Simulation summary

With r2SCAN+rVV10 on rescaled PBEsol geometries, we obtain for a foreign Cd atom on the (100) crystal face of cubic Ni (No. 225) ((9 -1 1) vicinal slab, no reconstruction, steps ∥ [011], terraces 11.0 Å across, 1 Cd/7.3 Å of step, Cd-for-Ni substitution in the surface layer at the step foot) a local magnetic moment on Cd of 0.0 Bohr magnetons.